Calculated properties

Si2N2O [Cmc21, #36], -1% uniaxial strain along [001] | PET-OMat-S (machine-learned potential) | direction-averaged lattice contribution to the thermal conductivity at room temperature 71.41 W/(m·K) | isotopically pure lattice thermal conductivity κ_pure at room temperature, averaged over x, y and z 72.48 W/(m·K)
SnHfO4 [Cmmm, #65] | PET-OMat-S (machine-learned potential) | direction-averaged lattice contribution to the thermal conductivity at room temperature 25.60 W/(m·K) | isotopically pure lattice thermal conductivity κ_pure at room temperature, averaged over x, y and z 26.04 W/(m·K)
Mg2BaSb2 [P-3m1, #164] | PET-OMat-S+D3(BJ) (machine-learned potential) | direction-averaged lattice contribution to the thermal conductivity at room temperature 6.021 W/(m·K) | κ_L perpendicular to c at room temperature 5.965 W/(m·K) | c-axis lattice thermal conductivity at room temperature 6.134 W/(m·K) | isotopically pure lattice thermal conductivity κ_pure at room temperature, averaged over x, y and z 6.118 W/(m·K)
AlGaB3N5 [R3m, #160], at 10 GPa | PET-MAD-S 1.6 (machine-learned potential) | direction-averaged lattice contribution to the thermal conductivity at room temperature 76.48 W/(m·K) | κ_L perpendicular to c at room temperature 98.40 W/(m·K) | isotopically pure lattice thermal conductivity κ_pure at room temperature, averaged over x, y and z 82.73 W/(m·K)